{"compound": "Bi2Pb2S3Po2", "space_group": "P-3m1, trigonal", "method": "r2SCAN+rVV10", "volume [Å³/atom]": 30}
{"compound": "Ni5Ba6O15", "space_group": "R32, rhombohedral", "system": "pressure: 9 GPa", "method": "BEEF-vdW", "volume [Å³/atom]": 13}
{"compound": "double perovskite OsCdBa2O6", "method": "r²SCAN", "density of states within about 0.2 eV of the Fermi level [states/eV per atom]": 0.514, "spin polarisation near the Fermi level [%]": 100, "shear modulus (Hill average) [GPa]": 53.51, "Young's modulus (Hill average) [GPa]": 141.7, "elastic constant C11 [GPa]": 209.8, "elastic constant C12 [GPa]": 96.16}
{"compound": "HfSnSe4", "space_group": "P-42c, tetragonal", "method": "GGA-PBEsol", "volume [Å³/atom]": 30}